Calculated properties

| compound | system | theory | remark | ¹¹⁵In NQCC (C_Q) [MHz] |
|---|---|---|---|---|
| amorphous In-Ga oxide (In:Ga = 2:1) | In atom (bonded to 6 O; 3.63 Å from the defect) at an O vacancy (charge +2; the missing O was bonded to 2 In and 1 Ga; nearest metals Ga at 1.9 Å, In at 2.5 Å, In at 2.8 Å, In at 3.2 Å and In at 3.6 Å) | HSE06 on r²SCAN geometries | such values missed their lab check, which had only other elements; a learned potential made the glass; includes a lasting rearrangement of the glass | 196 |